Simulation summary

- BaMn3O4 [Cccm]: r2SCAN mass density 4.99 g/cm^3, energy relative to competing phases 201 meV/atom, crystal binding energy relative to isolated atoms 4.86 eV per atom, DOS at EF 0.07 per eV per atom
- InYS2 [R-3m, no. 166]: r²SCAN+rVV10 mass density 4.39 g/cm^3, energy relative to competing phases 65 meV/atom, crystal binding energy relative to isolated atoms 4.91 eV per atom